Relaxed structures from a DFT study of Ni(dmap)2 adsorbed on Al-terminated NiAl(100)

They can include metastable forms and reference structures, such as a clean host or a free molecule. Learned potentials proposed many of the starting structures, and made any amorphous part.

A slab (Al72C10H24N2Ni55O2), relaxed in rev-vdW-DF2 with the first 72 atoms held:
165
Lattice="12.2214 0 0 0 12.2214 0 0 0 27.5" pbc="T T F"
Al 2.037 0 6
Al 6.111 0 6
Al 10.184 0 6
Al 0 2.037 6
Al 4.074 2.037 6
Al 8.148 2.037 6
Al 2.037 4.074 6
Al 6.111 4.074 6
Al 10.184 4.074 6
Al 0 6.111 6
Al 4.074 6.111 6
Al 8.148 6.111 6
Al 2.037 8.148 6
Al 6.111 8.148 6
Al 10.184 8.148 6
Al 0 10.184 6
Al 4.074 10.184 6
Al 8.148 10.184 6
Ni 0 0 7.44
Ni 4.074 0 7.44
Ni 8.148 0 7.44
Ni 2.037 2.037 7.44
Ni 6.111 2.037 7.44
Ni 10.184 2.037 7.44
Ni 0 4.074 7.44
Ni 4.074 4.074 7.44
Ni 8.148 4.074 7.44
Ni 2.037 6.111 7.44
Ni 6.111 6.111 7.44
Ni 10.184 6.111 7.44
Ni 0 8.148 7.44
Ni 4.074 8.148 7.44
Ni 8.148 8.148 7.44
Ni 2.037 10.184 7.44
Ni 6.111 10.184 7.44
Ni 10.184 10.184 7.44
Al 2.037 0 8.881
Al 6.111 0 8.881
Al 10.184 0 8.881
Al 0 2.037 8.881
Al 4.074 2.037 8.881
Al 8.148 2.037 8.881
Al 2.037 4.074 8.881
Al 6.111 4.074 8.881
Al 10.184 4.074 8.881
Al 0 6.111 8.881
Al 4.074 6.111 8.881
Al 8.148 6.111 8.881
Al 2.037 8.148 8.881
Al 6.111 8.148 8.881
Al 10.184 8.148 8.881
Al 0 10.184 8.881
Al 4.074 10.184 8.881
Al 8.148 10.184 8.881
Ni 0 0 10.321
Ni 4.074 0 10.321
Ni 8.148 0 10.321
Ni 2.037 2.037 10.321
Ni 6.111 2.037 10.321
Ni 10.184 2.037 10.321
Ni 0 4.074 10.321
Ni 4.074 4.074 10.321
Ni 8.148 4.074 10.321
Ni 2.037 6.111 10.321
Ni 6.111 6.111 10.321
Ni 10.184 6.111 10.321
Ni 0 8.148 10.321
Ni 4.074 8.148 10.321
Ni 8.148 8.148 10.321
Ni 2.037 10.184 10.321
Ni 6.111 10.184 10.321
Ni 10.184 10.184 10.321
Al 2.043 4.07 11.736
Al 4.074 6.085 11.737
Al 6.104 0.016 11.752
Al 0.014 2.015 11.763
Al 4.1 2.021 11.778
Al 8.146 2.042 11.779
Al 6.118 4.045 11.774
Al 10.182 4.112 11.767
Al 8.161 6.135 11.811
Al 12.204 6.145 11.78
Al 6.139 8.139 11.759
Al 2.003 8.162 11.792
Al 10.192 8.172 11.823
Al 4.032 10.179 11.771
Al 8.173 10.168 11.796
Al 12.189 10.19 11.82
Al 2.029 12.207 11.783
Al 10.193 12.211 11.791
Ni 2.066 2.077 13.158
Ni 10.239 2.096 13.164
Ni 4.073 4.041 13.215
Ni 0.03 4.071 13.187
Ni 8.137 4.093 13.232
Ni 2.055 6.062 13.153
Ni 6.073 6.068 13.18
Ni 4.092 8.07 13.17
Ni 6.091 10.2 13.151
Ni 8.101 12.186 13.18
Ni 10.19 6.16 13.317
Ni 1.94 10.197 13.336
Ni 4.117 12.216 13.271
Ni 6.124 2.028 13.363
Ni 8.204 8.191 13.36
Ni 12.164 8.22 13.421
Ni 12.198 12.209 13.372
Ni 10.165 10.197 13.45
Al 6.066 8.134 14.542
Al 2.082 0.088 14.56
Al 10.097 0.103 14.592
Al 0.027 2.079 14.632
Al 8.22 2.055 14.606
Al 2.046 4.062 14.638
Al 10.2 4.099 14.611
Al 0.063 6.076 14.573
Al 4.046 6.061 14.621
Al 2.091 8.081 14.595
Al 4.04 10.124 14.553
Al 6.131 12.192 14.633
Al 4.049 2.042 14.668
Al 6.103 4.093 14.662
Al 8.082 6.078 14.705
Al 10.171 8.128 14.806
Al 12.212 10.233 14.811
Al 8.017 10.253 14.761
Ni 7.862 8.146 15.997
O 7.006 11.344 16.095
O 10.07 8.312 16.588
H 0.688 8.195 16.924
N 0.074 10.21 17.025
H 4.919 8.656 17.083
H 2.201 10.209 17.085
H 5.324 10.626 17.063
H 1.447 11.834 17.093
H 10.236 10.666 17.25
C 6.33 11.02 17.325
H 11.336 12.075 17.285
H 11.657 6.162 17.387
H 5.646 0.846 17.504
C 1.362 10.804 17.474
H 5.454 7.059 17.644
C 0.043 8.813 17.573
C 11.205 11.032 17.609
C 10.885 8.17 17.727
C 5.518 8.137 17.843
N 6.941 8.551 17.786
C 6.155 0.088 18.121
C 11.067 6.709 18.141
H 10.091 6.212 18.219
C 7.079 9.987 18.169
H 8.154 10.233 18.167
H 7.133 0.495 18.421
H 7.613 6.683 18.507
H 10.382 8.704 18.56
H 0.502 8.831 18.58
H 1.395 10.826 18.579
H 11.248 10.991 18.713
C 7.641 7.738 18.808
H 5.1 8.353 18.849
H 8.68 8.064 18.898
H 5.544 12.136 19.02
H 11.586 6.631 19.11
H 6.713 10.089 19.212
H 7.144 7.852 19.792

A slab (Al72C10H24N2Ni55O2), relaxed in rev-vdW-DF2 with the first 72 atoms held:
165
Lattice="12.2214 0 0 0 12.2214 0 0 0 27.5" pbc="T T F"
Al 2.037 0 6
Al 6.111 0 6
Al 10.184 0 6
Al 0 2.037 6
Al 4.074 2.037 6
Al 8.148 2.037 6
Al 2.037 4.074 6
Al 6.111 4.074 6
Al 10.184 4.074 6
Al 0 6.111 6
Al 4.074 6.111 6
Al 8.148 6.111 6
Al 2.037 8.148 6
Al 6.111 8.148 6
Al 10.184 8.148 6
Al 0 10.184 6
Al 4.074 10.184 6
Al 8.148 10.184 6
Ni 0 0 7.44
Ni 4.074 0 7.44
Ni 8.148 0 7.44
Ni 2.037 2.037 7.44
Ni 6.111 2.037 7.44
Ni 10.184 2.037 7.44
Ni 0 4.074 7.44
Ni 4.074 4.074 7.44
Ni 8.148 4.074 7.44
Ni 2.037 6.111 7.44
Ni 6.111 6.111 7.44
Ni 10.184 6.111 7.44
Ni 0 8.148 7.44
Ni 4.074 8.148 7.44
Ni 8.148 8.148 7.44
Ni 2.037 10.184 7.44
Ni 6.111 10.184 7.44
Ni 10.184 10.184 7.44
Al 2.037 0 8.881
Al 6.111 0 8.881
Al 10.184 0 8.881
Al 0 2.037 8.881
Al 4.074 2.037 8.881
Al 8.148 2.037 8.881
Al 2.037 4.074 8.881
Al 6.111 4.074 8.881
Al 10.184 4.074 8.881
Al 0 6.111 8.881
Al 4.074 6.111 8.881
Al 8.148 6.111 8.881
Al 2.037 8.148 8.881
Al 6.111 8.148 8.881
Al 10.184 8.148 8.881
Al 0 10.184 8.881
Al 4.074 10.184 8.881
Al 8.148 10.184 8.881
Ni 0 0 10.321
Ni 4.074 0 10.321
Ni 8.148 0 10.321
Ni 2.037 2.037 10.321
Ni 6.111 2.037 10.321
Ni 10.184 2.037 10.321
Ni 0 4.074 10.321
Ni 4.074 4.074 10.321
Ni 8.148 4.074 10.321
Ni 2.037 6.111 10.321
Ni 6.111 6.111 10.321
Ni 10.184 6.111 10.321
Ni 0 8.148 10.321
Ni 4.074 8.148 10.321
Ni 8.148 8.148 10.321
Ni 2.037 10.184 10.321
Ni 6.111 10.184 10.321
Ni 10.184 10.184 10.321
Al 2.029 0.009 11.74
Al 0.024 10.212 11.735
Al 10.171 0.054 11.786
Al 4.08 2.041 11.772
Al 8.154 2.022 11.816
Al 12.161 2.083 11.806
Al 6.104 4.04 11.793
Al 2.018 4.098 11.792
Al 10.175 4.054 11.811
Al 0.014 6.114 11.783
Al 4.092 6.091 11.804
Al 8.139 6.077 11.782
Al 6.127 8.101 11.778
Al 2.049 8.157 11.75
Al 10.193 8.155 11.754
Al 4.079 10.178 11.754
Al 8.15 10.183 11.766
Al 6.115 12.212 11.782
Ni 10.25 10.219 13.133
Ni 0.028 0.027 13.165
Ni 1.982 2.048 13.152
Ni 10.171 6.128 13.173
Ni 0.067 8.248 13.181
Ni 4.066 8.166 13.155
Ni 6.111 10.082 13.234
Ni 2.04 10.222 13.248
Ni 4.009 12.179 13.16
Ni 8.146 0.006 13.318
Ni 8.12 4.007 13.312
Ni 4.075 4.061 13.304
Ni 6.145 5.995 13.305
Ni 2.076 6.166 13.256
Ni 8.176 8.086 13.277
Ni 6.115 2.017 13.367
Ni 12.161 4.127 13.402
Ni 10.105 2.132 13.544
Al 8.214 10.15 14.532
Al 2.017 0.039 14.646
Al 3.981 1.965 14.557
Al 2.043 4.095 14.625
Al 0.02 6.25 14.584
Al 6.067 8.115 14.623
Al 2.085 8.195 14.64
Al 10.259 8.205 14.562
Al 0.007 10.242 14.64
Al 4.065 10.172 14.646
Al 6.015 12.113 14.55
Al 10.255 12.183 14.589
Al 0.031 2.031 14.671
Al 6.064 4.015 14.737
Al 10.128 4.239 14.736
Al 8.173 6.084 14.676
Al 4.082 6.162 14.72
Al 8.065 1.931 14.815
Ni 6.181 6.287 16.034
O 9.179 5.254 16.124
O 6.286 4.125 16.521
H 5.768 1.349 16.882
H 9.797 7.06 16.926
N 7.844 1.646 17.048
H 8.284 8.578 17.014
H 7.433 11.78 17.02
H 9.168 12.202 17.072
H 3.918 2.844 17.309
H 11.547 5.332 17.333
C 9.507 6.046 17.286
C 8.17 0.254 17.447
H 9.834 2.227 17.416
H 8.647 3.558 17.386
C 6.455 1.902 17.548
H 6.627 8.992 17.513
C 8.82 2.532 17.716
C 6.006 3.36 17.671
N 7.132 6.958 17.783
C 7.509 8.388 17.769
C 10.703 5.467 18.029
C 4.525 3.385 18.053
H 4.158 4.421 18.081
C 8.303 6.151 18.231
H 7.939 5.139 18.449
H 6.576 3.806 18.513
H 10.474 4.494 18.489
H 5.184 7.399 18.477
H 8.158 0.176 18.55
H 6.37 1.455 18.557
H 8.729 2.452 18.816
H 11.029 6.158 18.82
C 6.053 6.805 18.791
H 7.887 8.692 18.767
H 5.756 5.755 18.871
H 4.363 2.921 19.039
H 8.666 6.585 19.187
H 6.4 7.159 19.783

A slab (Al72C10H24N2Ni55O2), relaxed in rev-vdW-DF2 with the first 72 atoms held:
165
Lattice="12.2214 0 0 0 12.2214 0 0 0 27.5" pbc="T T F"
Al 2.037 0 6
Al 6.111 0 6
Al 10.184 0 6
Al 0 2.037 6
Al 4.074 2.037 6
Al 8.148 2.037 6
Al 2.037 4.074 6
Al 6.111 4.074 6
Al 10.184 4.074 6
Al 0 6.111 6
Al 4.074 6.111 6
Al 8.148 6.111 6
Al 2.037 8.148 6
Al 6.111 8.148 6
Al 10.184 8.148 6
Al 0 10.184 6
Al 4.074 10.184 6
Al 8.148 10.184 6
Ni 0 0 7.44
Ni 4.074 0 7.44
Ni 8.148 0 7.44
Ni 2.037 2.037 7.44
Ni 6.111 2.037 7.44
Ni 10.184 2.037 7.44
Ni 0 4.074 7.44
Ni 4.074 4.074 7.44
Ni 8.148 4.074 7.44
Ni 2.037 6.111 7.44
Ni 6.111 6.111 7.44
Ni 10.184 6.111 7.44
Ni 0 8.148 7.44
Ni 4.074 8.148 7.44
Ni 8.148 8.148 7.44
Ni 2.037 10.184 7.44
Ni 6.111 10.184 7.44
Ni 10.184 10.184 7.44
Al 2.037 0 8.881
Al 6.111 0 8.881
Al 10.184 0 8.881
Al 0 2.037 8.881
Al 4.074 2.037 8.881
Al 8.148 2.037 8.881
Al 2.037 4.074 8.881
Al 6.111 4.074 8.881
Al 10.184 4.074 8.881
Al 0 6.111 8.881
Al 4.074 6.111 8.881
Al 8.148 6.111 8.881
Al 2.037 8.148 8.881
Al 6.111 8.148 8.881
Al 10.184 8.148 8.881
Al 0 10.184 8.881
Al 4.074 10.184 8.881
Al 8.148 10.184 8.881
Ni 0 0 10.321
Ni 4.074 0 10.321
Ni 8.148 0 10.321
Ni 2.037 2.037 10.321
Ni 6.111 2.037 10.321
Ni 10.184 2.037 10.321
Ni 0 4.074 10.321
Ni 4.074 4.074 10.321
Ni 8.148 4.074 10.321
Ni 2.037 6.111 10.321
Ni 6.111 6.111 10.321
Ni 10.184 6.111 10.321
Ni 0 8.148 10.321
Ni 4.074 8.148 10.321
Ni 8.148 8.148 10.321
Ni 2.037 10.184 10.321
Ni 6.111 10.184 10.321
Ni 10.184 10.184 10.321
Al 8.127 2.01 11.745
Al 8.152 6.102 11.732
Al 2.03 0.01 11.796
Al 0.01 2.066 11.808
Al 4.045 2.065 11.781
Al 6.074 4.047 11.77
Al 2.029 4.09 11.806
Al 10.196 4.066 11.759
Al 0.007 6.119 11.796
Al 4.044 6.112 11.758
Al 2.043 8.163 11.797
Al 6.113 8.157 11.768
Al 10.215 8.171 11.78
Al 0.016 10.185 11.813
Al 4.073 10.186 11.757
Al 8.185 10.161 11.771
Al 6.114 12.217 11.758
Al 10.193 12.188 11.779
Ni 6.132 6.099 13.064
Ni 10.145 6.139 13.149
Ni 0.003 0.048 13.216
Ni 4.086 0.047 13.153
Ni 6.085 2.012 13.228
Ni 10.129 2 13.168
Ni 8.103 3.984 13.225
Ni 6.18 10.177 13.18
Ni 8.14 12.17 13.196
Ni 2.011 6.154 13.32
Ni 0.045 8.144 13.345
Ni 8.198 8.132 13.291
Ni 4.058 8.205 13.327
Ni 2.026 2.105 13.358
Ni 3.988 4.045 13.362
Ni 0.059 4.122 13.353
Ni 2.091 10.156 13.36
Ni 10.195 10.158 13.369
Al 10.12 4.053 14.506
Al 8.061 6.044 14.539
Al 4.196 6.128 14.476
Al 4.183 10.291 14.528
Al 2.046 0.034 14.645
Al 8.115 1.952 14.601
Al 6.092 4.079 14.637
Al 6.154 8.111 14.614
Al 0.04 10.248 14.645
Al 10.177 0.026 14.661
Al 4.089 1.984 14.67
Al 12.147 2.02 14.711
Al 12.039 6.156 14.722
Al 10.205 8.11 14.676
Al 8.127 10.183 14.666
Al 6.119 12.206 14.652
Al 2.024 4.19 14.812
Al 2.082 8.107 14.77
Ni 11.897 4.077 15.966
O 10.931 7.141 16.168
O 1.715 4.844 16.491
H 9.23 6.12 16.787
H 4.029 6.511 16.801
N 2.486 7.941 17.005
H 4.403 8.87 16.956
H 8.887 4.137 17.104
H 3.005 10.001 17.056
C 10.107 6.64 17.244
H 0.457 7.473 17.383
H 9.086 8.548 17.378
C 3.41 9.037 17.401
H 9.656 2.572 17.452
H 4.167 4.148 17.514
C 3.15 6.672 17.461
H 0.864 9.186 17.509
C 2.364 5.358 17.636
N 10.927 4.238 17.744
C 1.22 8.169 17.734
C 9.579 3.617 17.779
C 9.587 7.829 18.046
C 3.332 4.319 18.212
C 10.83 5.66 18.179
H 2.808 3.361 18.344
H 11.796 2.437 18.418
H 1.583 5.56 18.396
H 11.85 6.017 18.373
H 3.569 6.884 18.465
H 3.511 9.062 18.502
H 10.412 8.351 18.557
C 11.756 3.491 18.723
H 0.552 3.891 18.745
H 9.174 3.656 18.81
H 8.853 7.5 18.797
H 1.378 8.071 18.825
H 3.742 4.635 19.184
H 10.294 5.675 19.151
H 11.311 3.563 19.735
